{"compound": "PtCoCrV", "space_group": "#47", "method": "r2SCAN", "states at Fermi level with spin-orbit coupling [per eV per atom]": 0.88, "cohesive energy with spin-orbit coupling [eV/atom]": 4.70}
{"compound": "Au3V4Ti2C3", "space_group": "#15", "method": "r2SCAN", "states at Fermi level with spin-orbit coupling [per eV per atom]": 0.60}
{"compound": "Ir3La6Se", "space_group": "#11", "method": "r2SCAN", "states at Fermi level with spin-orbit coupling [per eV per atom]": 0.59}
{"compound": "AuPd5H4", "space_group": "#12", "method": "r2SCAN", "states at Fermi level with spin-orbit coupling [per eV per atom]": 0.24}
{"compound": "Ni4Pt3Zn", "space_group": "Pmma", "method": "r2SCAN", "states at Fermi level with spin-orbit coupling [per eV per atom]": 0.78, "cohesive energy with spin-orbit coupling [eV/atom]": 4.57}
{"compound": "Au4ScY3", "space_group": "#123", "method": "r2SCAN", "states at Fermi level with spin-orbit coupling [per eV per atom]": 0.52}
{"compound": "Sc5Bi2Sb2", "space_group": "Cmce", "method": "r2SCAN", "states at Fermi level with spin-orbit coupling [per eV per atom]": 0.43}
{"compound": "A15 Mo3Os", "space_group": "Pm-3n", "method": "r2SCAN", "states at Fermi level with spin-orbit coupling [per eV per atom]": 0.94}
{"compound": "Cu4Ni3Hf2", "space_group": "#12", "method": "r2SCAN", "states at Fermi level with spin-orbit coupling [per eV per atom]": 0.36, "cohesive energy with spin-orbit coupling [eV/atom]": 4.91}
{"compound": "Sn4AuAg3Ba2", "space_group": "#115", "method": "r2SCAN", "states at Fermi level with spin-orbit coupling [per eV per atom]": 0.45}
{"compound": "Au2Cu3La3", "space_group": "#63", "method": "r2SCAN", "states at Fermi level with spin-orbit coupling [per eV per atom]": 0.70}
{"compound": "Mo4Nb5Hf", "space_group": "#123", "method": "r2SCAN", "states at Fermi level with spin-orbit coupling [per eV per atom]": 0.93}
{"compound": "IrSr", "space_group": "#63", "method": "r2SCAN", "states at Fermi level with spin-orbit coupling [per eV per atom]": 0.46}
{"compound": "RhTi10Sb5", "space_group": "#97", "method": "r2SCAN", "states at Fermi level with spin-orbit coupling [per eV per atom]": 0.71}
{"compound": "Pd9AlSn2", "space_group": "P4/mmm", "method": "r2SCAN", "states at Fermi level with spin-orbit coupling [per eV per atom]": 0.60}
{"compound": "Zn2Au2Pd3", "space_group": "#12", "method": "r2SCAN", "states at Fermi level with spin-orbit coupling [per eV per atom]": 0.36}
{"compound": "Bi3Te4", "space_group": "Cmmm", "method": "r2SCAN+rVV10", "states at Fermi level with spin-orbit coupling [per eV per atom]": 0.35}
{"compound": "Al2Ir2Mn2TaTi", "space_group": "#115", "method": "r2SCAN", "states at Fermi level with spin-orbit coupling [per eV per atom]": 0.06, "cohesive energy with spin-orbit coupling [eV/atom]": 5.48}
{"compound": "ZnPt2ScSr", "space_group": "#119", "method": "r2SCAN", "states at Fermi level with spin-orbit coupling [per eV per atom]": 0.45}
{"compound": "Sn8Ag3Ba3", "space_group": "#12", "method": "r2SCAN", "states at Fermi level with spin-orbit coupling [per eV per atom]": 0.31}
{"compound": "AuCs4I7", "space_group": "#12", "method": "r2SCAN+rVV10", "states at Fermi level with spin-orbit coupling [per eV per atom]": 0.14}
{"compound": "SnZn4Ba2Si3", "space_group": "#99", "method": "r2SCAN", "states at Fermi level with spin-orbit coupling [per eV per atom]": 0.16}
{"compound": "Ir3ZrMg2", "space_group": "#65", "method": "r2SCAN", "states at Fermi level with spin-orbit coupling [per eV per atom]": 0.25, "cohesive energy with spin-orbit coupling [eV/atom]": 5.37}
{"compound": "SnGa2Pt9", "space_group": "#123", "method": "r2SCAN", "states at Fermi level with spin-orbit coupling [per eV per atom]": 0.42}